Within r2SCAN, the (110) surface of GaAlSiO4 in Pna21 is found to have a surface energy of 0.71 J/m2.

SrCN2 in C2/m was studied in r2SCANh, where its magnetic moment equals 0.00 μB/atom.

CdAsP in I212121 was studied in HSE06, where its theoretical least direct gap equals 1.79 eV.

Within Boltzmann equation in r2SCAN+U, the vanadium fluoride VF2 in Pmn21 (temperature: 300) (remark: without scattering by spins) is found to have a mean lattice thermal conductivity at 300 K by the Boltzmann equation in r2SCAN+U of 7.70 W/(m K), a lattice thermal conductivity in r2SCAN+U at 300 K in the worst direction of 3.34 W/(m K) and a ratio of the lattice thermal conductivity in r2SCAN+U at 300 K in the best direction to that in the worst of 4.3.

Within r2SCAN, the calcium indium oxide CaIn2O in P4/nmm (spin polarization neglected) is found to have a density of 5.83 g/cm³, a cohesive energy of 3.97 eV/atom and a states at Fermi level of 0.225 per eV per atom.

Within r2SCAN, the scandium indium nitride Sc2InN in P63/mmc is found to have a formation energy of -1.33 eV/atom.

Fe2Pr2O3Te2 in I4/mmm was studied in r2SCAN (remark: 4f moments left out), where its magnetic moment equals 0.00 μB/atom.

A (001) slab of TaMo intermetallic in Imma was studied in r2SCAN, where its surface energy equals 2.90 J/m2.

Within rev-vdW-DF2, Ge3Sb4 in R-3m is found to have a formation energy of 0.12 eV/atom.

A (22-1) slab of ScLaP2O2N4 in C2/c was studied in r2SCAN, where its surface energy equals 1.20 J/m2.

Ni2RhIr2 intermetallic in Cmcm was studied in r2SCAN, where its formation energy equals 0.06 eV/atom.

LiMgAl6 intermetallic in Fm-3m (spin-orbit: if heavy) was studied in linear response in r2SCAN, where its electron-phonon coupling λ in r2SCAN, with any correction for spin-orbit coupling equals 0.44.

the sodium calcium oxide Na4Ca2O in P-3m1 was studied in r2SCAN, where its bulk modulus equals 17 GPa.

the scandium zinc boride Sc3ZnB5 in Cmcm was studied in r2SCAN, where its shear modulus equals 133 GPa and its Young's modulus equals 311 GPa.

Within r2SCAN+rVV10, a (310) slab of indium telluride InTe3 in Im-3m is found to have a work function of 4.43 eV.

PdNiCs4SbP3 in P21/m was studied in Boltzmann equation in r2SCAN, where its share of the lattice thermal conductivity that is tunnelling between modes at 300 K by the Boltzmann equation in r2SCAN equals 26.52 %, its ratio of the best direction's lattice thermal conductivity to the worst's at 300 K by the Boltzmann equation in r2SCAN equals 2.21, its lattice thermal conductivity in its worst direction at 300 K by the Boltzmann equation in r2SCAN equals 0.30 W/(m K), its mean width of the phonons, as a share of their frequency, at 300 K by the Boltzmann equation in r2SCAN equals 4.24 % and its mean lattice thermal conductivity in r2SCAN at 300 K equals 0.44 W/(m K).

rock-salt HfN in Fm-3m was studied in r2SCAN, intrinsic part, bands filled at 300 K, where its spin Hall conductivity in r2SCAN equals -122 ħ/e S/cm and its spin Hall conductivity in r2SCAN with the spin along its own flow equals 0 ħ/e S/cm.

the calcium lutetium zinc nitride Ca2Lu3Zn2N5 in I4/mmm was studied in r2SCAN, where its width of the hyperbolic range of photon energy equals 0.12 eV, its chroma C* equals 8, its lightness L* equals 54, its redness a* equals -2, its yellowness b* equals -8 and its least plasma energy over polarisations equals 1.31 eV.

WB6O12 in Pnnm was studied in HSE06, where its formation energy equals -2.27 eV/atom.

Within r2SCAN+rVV10, KSn2Br5 in I4/mcm is found to have a magnetic moment of 0.00 μB/atom.

Within r2SCAN, Ag2Ni3Mn3FePdAs2O24P4 in C2 is found to have a shear modulus of 45 GPa and a Young's modulus of 120 GPa.

Within r2SCAN+rVV10, a (110) slab of lanthanum platinum selenide LaPt3Se4 in Pm-3n is found to have a surface energy of 0.72 J/m2.

Within HSE06, the magnesium sulfide Mg12S23 in P3 is found to have a volume of 19.2 Å³/atom.

SiPOF5 in P21/m was studied in r2SCAN+rVV10, where its volume equals 15.6 Å³/atom.